low-density a-InGaZnO4 model with ρ = 5.53 g·cm⁻³, O atom (neighbours Ga at 1.87 Å (which has 4 O), Zn at 1.96 Å (4 O), Zn at 2.02 Å (4 O), Zn at 2.07 Å (4 O)), quenched, defect-free, sample ID 7, 1 eV broadening applied, energy calibrant: measured ZnO peak
functional: r2SCAN with half a core hole
remark: such values missed their lab check; a learned potential made the glass
O K-edge onset energy (σ = 0.25 Mb): 532.86 eV
O K-edge XAS intensity-weighted average energy (IWAE, 528–548 eV): 539.12 eV
position of the 1st of 2 absorption peaks at the O K edge: 535.5 eV
O K-edge XAS peak position (peak 2 of 2): 546.7 eV

amorphous In-Ga-Zn oxide (In:Ga:Zn = 4:2:3), In atom (neighbours O at 2.05, 2.06, 2.12, 2.22 and 2.22 Å; nearest metal Zn at 3.11 Å; 2.44 Å from the defect) at an O vacancy with one H 2.8 Å away (charge 0; as H on metal; the missing O was bonded to 2 In and 1 Ga; the metals nearest to the vacant site are Ga at 1.8 Å, Ga at 2.3 Å, In at 2.4 Å, Zn at 2.5 Å and In at 2.9 Å)
functional: HSE06 on r2SCAN geometries
remark: not checked against measurements; a learned potential made the glass; it may ionize in a larger cell; this method's Ga and In couplings were 30 to 70% too small in two measured radicals; the isotropic part lacks core polarization; this form is never the stable one in HSE06
isotropic part of the ¹¹⁵In hyperfine tensor: -30.0 MHz
¹¹⁵In hyperfine coupling tensor principal component (smallest in magnitude): -25.6 MHz
principal ¹¹⁵In hyperfine coupling constant of intermediate magnitude: -31.4 MHz
principal ¹¹⁵In hyperfine coupling constant of greatest magnitude: -33.1 MHz

acidic In–N hydrolysis (cluster: In(NH2)2(NH3)-NHIn(NH2)2(NH3), model for: InN, etchant: aq. H3O⁺), hydrolytic pathway, 1 M etchant, 3 added explicit waters
functional: r2SCAN-D4/SMD//B3LYP-D4
remark: this method missed its lab check; the metal has fewer neighbors than in many solids, so may react far more easily than its film; the metal may hold too few waters; ωB97M-V's barriers on metals are below measured ones; forms with a further bridge, which can be much lower, were left out
overall free-energy barrier ΔG‡ (25 °C, largest climb from the reactants or any earlier minimum): 75.9 kJ mol⁻¹
decadic logarithm of the Eyring–Polanyi rate per bond in s⁻¹ at 25 °C with etchant at 1 mol dm⁻³: -0.5

diamond cubic silicon (space group Fd-3m, no. 227), substitutional platinum dopant paired with a substitutional gallium dopant, charge -1, atom: Si with 3 Si at 2.32 to 2.36 Å and 1 Pt at 2.33 Å, 2.3 Å from the defect
functional: PBEsol ΔSCF on r2SCAN geometries
remark: such values missed their lab check; the ground state's spin is unsure; one k-point can split like atoms by about 0.3 eV; the frozen core may make Si's shifts 10 to 20% too large
EB(Si 2p) − EB(Si 2p, perfect crystal): -0.86 eV

hydroxylated monoclinic ZrO2(-111) surface (4.5 bridging OH/nm²), O atom (bonded to C, and to Zr of the surface) of intact adsorbed MeCHO, surface coverage 0.75 nm⁻²
functional: PBEsol ΔSCF on r2SCAN+rVV10 geometries
remark: not checked against measurements; a bond of the surface opens
core-level O 1s binding-energy shift (relative to O bonded to C in gaseous MeCHO): -3.00 eV

clean ZrN(100) surface, ordered monolayer of the thiol C18H38S (R-SH → RS* + ½ H2, R = octadecyl), grafting density 3.18 molecules/nm², 1 per simulation cell
functional: rev-vdW-DF2
no. of gauche bonds in tails: 0 per cell
average number of molecule–surface bonds: 2 per molecule
average S(molecule)–Zr(surface) bond distance: 2.75 Å

amorphous Ga-Zn oxide (Ga:Zn = 2:1), Ga atom (bonded to 4 O at 1.83 to 1.87 Å) (the 3rd highest in coupling of 3 such), defect-free, quenched sample 4
functional: HSE06 on r2SCAN geometries
remark: such values missed their lab check; a learned potential made the glass
NQCC C_Q for Ga-71: -11.3 MHz

adsorbed atomic N on Si-terminated CoSi2(111) precovered with SiCl at 5.4 × 10¹⁴ cm⁻², 1.12 nm² of surface per periodic cell
functional: rev-vdW-DF2
remark: the surface itself rearranges
Δφ on adsorption: 0.11 eV

ordered Hf0.5Zr0.5O2 (space group Pc, no. 7), oxygen-site vacancy paired with yttrium replacing hafnium, polar orthorhombic phase, Hf and Zr in alternate (001) planes, charge 0, spin 1/2, on the O site with 2 Hf and 1 Zr at a mean 2.11 Å, about C1 symmetry, nucleus: Zr with 6 O at 2.03 to 2.22 Å, with the most spin
functional: PBEsol on HSE06 geometries
⁹¹Zr nuclear quadrupole coupling constant (NQCC): -55.0 MHz
net spin within the atom's Voronoi cell: 0.257 electrons

beta-Si3N4 (space group P63/m), Al on Si's site next to a vacancy of N, on the N site with 3 Si neighbours at a mean 1.73 Å, net spin 1 μB at charge +1 and 0 μB at charge 0
functional: HISS
remark: one charge is never the lowest (negative U); such values missed their lab check
vertical emission energy for radiative electron capture at charge state +1: 3.63 eV
E_opt (vertical), hole photoionization to the valence band from charge +1: 3.00 eV

inward diffusion of B at the Al-terminated RuAl(100) surface, 1.4 B atoms/nm², from its most stable site up to 2.15 Å deep to that 2.15 to 4.3 Å deep
functional: r2SCAN+rVV10 on rescaled rev-vdW-DF2 geometries
remark: not checked against measurements; metastable, as a structure with a displaced host atom lies lower; a lower minimum on the outer side makes the barrier from there higher; not the effective barrier, as the route passes a lower minimum that would trap the atom
energy of the saddle point relative to the starting site, without zero-point energy: 0.60 eV

amorphous multicomponent oxide with In, Ga and Zn cations in a mole ratio of 4:1:1, In atom (bonded to 6 O; 3.73 Å from the defect) at interstitial H (charge -1; as H on metal; nearest metals Zn at 1.7 Å, In at 1.9 Å, In at 3.1 Å, Zn at 3.2 Å and In at 3.2 Å)
functional: LAK on r2SCAN geometries
remark: such values missed their lab check, which had only other elements; a learned potential made the glass; usually not the lowest form at this charge
quadrupole coupling constant C_Q of ¹¹⁵In: 111 MHz

As vacancy near the interface of pseudomorphic In0.5Al0.5As on In0.5Ga0.5As(001), 0.7 Å into the In0.5Ga0.5As from interface 1, at a site bonded to 1 Al + 1 Ga + 2 In
functional: HISS
remark: one site in one model; shallow levels aren't counted
stable charge state across the In0.5Ga0.5As band gap: 1 e

Mo(CO)6 on silicon-terminated tetragonal MoSi2(112) with a pre-existing CH3 coverage of 4.8 per nm², 1.65 nm² of surface per periodic cell
functional: rev-vdW-DF2
Mo-C bond length of the adsorbed species: 2.06 Å
C-O bond length of the adsorbed species: 1.15 Å

reaction of SiH3N(CH3)2 with CH3C(O)OH to form SiH3OC(CH3)(O) and HN(CH3)2 in the gas phase
functional: ωB97X-D3(BJ)
Si-O bond length in the first product (bond formed by the reaction): 1.70 Å
MBO(Si–O) for the new bond in the first product: 1.04
Hirshfeld charge of Si in the first product: 0.39 e
newly formed H–N bond distance in product 2: 1.01 Å
H-N Mayer BO (bond formed, product 2): 0.98

interstitial O in amorphous In-Ga oxide (In:Ga = 1:5), at a site where it rests at charge 0 as a peroxide ion, with O bonded to Ga at 1.97 Å, Ga at 2.01 Å, and O bonded to Ga at 1.92 Å, Ga at 2.02 Å
functional: HISS
remark: a learned potential made the glass; not checked against measurements, and a related check on crystals missed; a single hole may be bound too weakly; one site in one model; includes a lasting rearrangement of the glass; a lower form of another sort isn't counted
(1-/2-) charge transition level below the CBM: 3.10 eV
(1-/2-) charge transition level above the VBM: 0.94 eV

surface reaction Si2H6(ads) → 2 SiH3(ads) on Si-terminated NbSi2(10-12) with 7.8 CH3O per nm² coadsorbed, 1.53 nm² of surface per periodic cell
functional: r2SCAN+rVV10//rev-vdW-DF2
remark: the same calculation in rev-vdW-DF2 missed its lab check on clean surfaces' barriers; the surface itself rearranges; the barrier may be too low, as DFT didn't follow the whole path
TS energy vs. gas-phase reactant: 2.74 eV

amorphous multicomponent oxide with In, Ga and Zn cations in a mole ratio of 2:3:1, O atom (bonded to 1 In and 2 Ga; 3.55 Å from the defect) at interstitial H (charge +1; as a hydroxyl; nearest metals Ga at 2.4 Å, Ga at 2.5 Å, Ga at 3.2 Å, Ga at 3.2 Å and In at 3.5 Å)
functional: HSE06 on r2SCAN geometries
remark: such values missed their lab check; a learned potential made the glass; includes a lasting rearrangement of the glass
¹⁷O C_Q: 5.55 MHz

bare (010) surface of β-Ga2O3, ligand transfer O* + CCl4 → O-CCl3* + Cl*, which hands Cl to a top Ga atom (originally bonded to 3 O), simulation cell with a 1.37 nm² cross-section parallel to the surface
functional: r2SCAN+rVV10
remark: not checked against measurements; includes a rearrangement of the surface; its electronic state is in doubt; the path was followed in a higher electronic state; the surface is metastable, as it has a lower form
reverse barrier: 2.50 eV

aqueous-phase scission of the silicon–oxygen bond in SiH2(GeH3)-OH (a molecular model for SiGe) by HF, explicit solvation by 3 further H2O, 1 mol dm⁻³ etchant, by an associative mechanism
functional: r2SCAN-D4/SMD//B3LYP-D4
remark: this method missed its lab check; the change with temperature is unreliable
decadic logarithm of the Eyring–Polanyi rate per bond in s⁻¹ at 80 °C with etchant at 1 mol dm⁻³: 4.0

complex formation step Sr(H2O)9²⁺ + Br⁻ ⇄ SrBr(H2O)6⁺ + 3 H2O in aqueous medium
functional: LC-ωPBE-D3(BJ)/SMD//B3LYP-D4 with no outer waters
remark: the same calculation in ωB97M-V/SMD missed its lab check; the method's mean absolute error on like measurements is 10.4 log units
log K for binding at 25 °C: 4.4

monoclinic hafnium oxide, tin replacing hafnium paired with tin replacing hafnium, charge -1, spin 1/2, about C1 symmetry, nucleus: O with 3 Hf at 2.12 to 2.20 Å and 1 Sn at 2.36 Å, 2.36 Å from the atom with the most spin
functional: r2SCAN on HSE06 geometries
remark: this charge is never the stable one; the sign means little, as η is near 1
¹⁷O NQCC: -0.83 MHz

amorphous multicomponent oxide with In, Ga and Zn cations in a mole ratio of 1:2:1, Zn atom (neighbours O at 1.90, 1.93, 2.01 and 2.13 Å; nearest metal Ga at 2.96 Å; 6.19 Å from the defect) at an O vacancy holding one H (charge 0; as H on metal; the missing O was bonded to 1 In and 2 Ga; nearest metals Ga at 1.8 Å, Ga at 2.3 Å, Ga at 3.1 Å, In at 3.4 Å and Ga at 3.5 Å)
functional: LAK on r2SCAN geometries
remark: not checked against measurements; a learned potential made the glass; the isotropic part lacks core polarization; this form is never the stable one in HSE06
isotropic part of the ⁶⁷Zn hyperfine interaction: 10.9 MHz
principal ⁶⁷Zn hyperfine coupling constant of smallest magnitude: 9.6 MHz
⁶⁷Zn hyperfine tensor eigenvalue of second-largest magnitude: 10.4 MHz
principal value of A(⁶⁷Zn) with the largest magnitude: 12.6 MHz

wurtzite AlN (space group P63mc), O on N's site next to Si on Al's site, charge +1, spin 1/2, about Cs symmetry, nucleus: Al with 4 N at 1.87 to 1.92 Å, 3.02 Å from the atom with the most spin, mean of 2 alike
functional: DFT-HSE06
remark: this charge is never the stable one; the isotropic part lacks core polarization
aluminum-27 A-tensor principal value closest to zero: 28.4 MHz
intermediate-magnitude principal value of the ²⁷Al hyperfine tensor: 28.5 MHz
principal ²⁷Al hyperfine coupling of largest magnitude: 33.7 MHz